Q: What does PET-MAD-S 1.6 (machine-learned potential) give for HfNb2C2 [R-3m]?
A: The G_H is 61.28 GPa, the E_VRH is 166.8 GPa, the elastic constant C11 is 379.0 GPa, the elastic constant C12 is 118.8 GPa, the elastic constant C13 is 116.1 GPa and the elastic constant C33 is 338.8 GPa.

Task: estimate the mBEEF result for CrNb [Pm-3m] (keeping the TiNb lattice).
Answer: total magnetic moment per atom 0.4 μ_B/atom

Q: What does DFT-PBEsol give for Y2ScAu3O6 [C2/m]?
A: The calculated E_g^dir is 2.279 eV.

Q: What does DFT-HSE06 give for MgYAlGe2 [P3m1]?
A: The atomic volume is 22 A^3/atom.